According to r2SCAN+rVV10, the etch step (*CH2)SiF3 + HF(g) + H2O(g) → *CH3 + H2O(g) + SiF4(g) (HF breaking the last Si-C back bond, with H2O as the proton's relay) on α-cristobalite SiO2(101) slab terminated by 4.9 single Si–OH groups per nm² of surface (A_cell = 1.63 nm²) has a Si-F distance at the transition state (a bond that the reaction forms) of 1.69 Å, a O-H distance at the transition state (a bond that the reaction forms) of 0.97 Å, a C-H distance at the transition state (a bond that the reaction forms) of 1.27 Å, a fluorine–hydrogen separation in the transition state for the bond that breaks of 2.79 Å, an oxygen–hydrogen separation in the transition state for the bond that breaks of 1.38 Å and a silicon–carbon separation in the transition state for the bond that breaks of 2.00 Å.